crystal & space group & system & method & remark & formation energy [eV] \\
\hline
triclinic intermetallic Sr₃Zn₈Ga₃ & P1̄ & neutral gallium vacancy (5-fold site), 28-atom host supercell, chemical potentials taken from the elemental phases & HSE06 & doubtful: it includes the strain energy of another functional's geometry & 1.10 \\
tetragonal intermetallic Ca₂Cu₄Zn₃Al & P4̄m2 & neutral copper-on-zinc antisite defect (4-fold site), 30-atom host supercell, chemical potentials taken from the elemental phases & SevenNet-l3i5 (machine-learned potential) & - & 0.36 \\
tetragonal indium bismuth telluride In₃BiTe₄ & I4/mmm & neutral bismuth-on-tellurium antisite defect (next to 1 Bi and 5 In), 32-atom host supercell, chemical potentials taken from the elemental phases & PBEsol & - & 0.53 \\
tetragonal intermetallic Ni₂CuSn & P4/mmm & neutral copper-on-tin antisite defect, 32-atom host supercell, chemical potentials taken from the elemental phases & r2SCAN-L & doubtful: it includes the strain energy of another functional's geometry & 0.21 \\
rhombohedral Y₈Pt₃PSe₄ & R3̄m & neutral yttrium vacancy (next to 1 P, 2 Pt and 3 Se), 32-atom host supercell, chemical potentials taken from the elemental phases & PET-OMAD-S (machine-learned potential) & - & 3.24 \\
LiSc2RuO6 & P21/c & neutral Li-on-Ru antisite, 40-atom cell, from the pure elements & SevenNet-0 (machine-learned potential) & not the ground state & 2.10 \\
tetragonal intermetallic LaPd₆In & P4/mmm & neutral lanthanum vacancy, 32-atom host supercell, chemical potentials taken from the elemental phases & PBEsol & - & 5.46 \\
Y4Ge7 & P21 & neutral Ge vacancy (site 4 of 4), 44-atom cell, Y-rich & r2SCAN+rVV10 & doubtful: it includes the strain energy of another functional's geometry & -1.10 \\
orthorhombic intermetallic SrCa₂Ir & Cmcm & neutral calcium-on-strontium antisite defect, 24-atom host supercell, chemical potentials taken from the elemental phases & PET-OMat-S (machine-learned potential) & - & -0.09 \\
cubic ordered W₀.₇₅Mo₀.₂₅ & Fm3̄m & neutral tungsten vacancy (next to 4 Mo and 4 W), Mo-rich case, periodic cell with 32 atoms & r2SCAN & doubtful & 3.26 \\
cubic vanadium phosphide V₃P & Pm3̄n & neutral vanadium vacancy, V-rich case, periodic cell with 32 atoms & r2SCAN & - & 2.41 \\
Ca2MnO4 & Cmce & neutral O vacancy (6-fold site), 28-atom cell, from the pure elements & PBEsol & not the ground state & 4.28 \\